Simulation summary

Crystal  Symmetry  Theory  E_f [eV per atom]  experiment
magnesium carbodiimide  R-3m, no. 166  r2SCAN+rVV10  -0.79  formation enthalpy -61 kcal/mol (298 K)
Pd2Si  P-62m  DFT (LDA)  -0.77  formation enthalpy -240.2 kJ/mol, or -0.8297 eV/atom
TiGeTe4  Cmc2_1, no. 36  r2SCAN+rVV10  -0.44  -
titanium monohydride  Fm-3m, no. 225  DFT-PBEsol  -0.41  -
Cs2Al[B(OH)4](OH)4  P4_2/n, no. 86  DFT (r2SCAN)  -1.70  -
Li6MgTiN4  I-4, no. 82  DFT (r2SCAN)  -0.94  -
NbBr2F2  Immm, no. 71  r2SCAN+rVV10  -2.19  -
Mg2C2AsN3  C2  optB86b-vdW  -0.18  -
Ba4PtS3  Pm-3m  DFT (r2SCAN)  -2.01  -
LiNi3Sn2  P6/mmm  DFT (r2SCAN)  -0.15  -
lithium tetrahydridoborate  Cc, no. 9  r2SCAN+rVV10  -0.37  LiBH4 (Pnma): formation enthalpy -194 kJ/mol, or -0.335 eV/atom
Ba2TlBi  Amm2  DFT (r2SCAN)  -0.83  -
orthorhombic Ga2Se3  Imm2  hybrid DFT (HSE06)  -0.70  Ga2Se3 (phase not stated): formation enthalpy -406 kJ/mol, or -0.841 eV/atom (298 K, emf cell)
LaAgBi2  P4/nmm, no. 129  DFT (r2SCAN)  -0.68  -
As4S  Pmma, no. 51  r2SCAN+rVV10  -0.01  -
Ba2Pd  Pnma, no. 62  DFT (r2SCAN)  -0.37  -